* cesium tantalate in R$\bar{3}$: DFT (r2SCAN) (remark: without LO-TO splitting) top zone-centre optical mode 776 cm-1
* Ga$_3$In$_3$S$_3$SeTe$_2$ in P31m: DFT (LDA) (remark: without LO-TO splitting) top zone-centre optical mode 284 cm-1